rutile titanium dioxide in P4_2/mnm, no. 136; optB86b-vdW; theoretical VBM–CBM gap: 1.84 eV; vs measured: band gap 3.0 eV (rutile)